[transition-state theory on r²SCAN+rVV10] single Mo adatom on Cu(100) with Ge in a quarter of its top layer (remark: not checked against measurements; the adatom is metastable, as it's lower once it enters or rearranges the surface; the added element's arrangement is assumed): adatom hop rate per path along the easy diffusion direction at 25 °C = 27000 s⁻¹, adatom hop rate per path along the easy diffusion direction at 100 °C = 1.1e+06 s⁻¹, adatom hop rate per path along the easy diffusion direction at 250 °C = 7.9e+07 s⁻¹, adatom hop rate per path along the easy diffusion direction at 400 °C = 8.4e+08 s⁻¹
[transition-state theory on r²SCAN+rVV10] a single Cu adatom on two layers of pseudomorphic Al on Ru(0001) (remark: not checked against measurements; the adatom is metastable, as it's lower once it enters or rearranges the surface; the added element's arrangement is assumed; only a scale, as the barrier is under 3 kT): adatom hop rate per path along the easy diffusion direction at 25 °C = 1.3e+12 s⁻¹, adatom hop rate per path along the easy diffusion direction at 100 °C = 1.5e+12 s⁻¹, adatom hop rate per path along the easy diffusion direction at 250 °C = 1.8e+12 s⁻¹, adatom hop rate per path along the easy diffusion direction at 400 °C = 2e+12 s⁻¹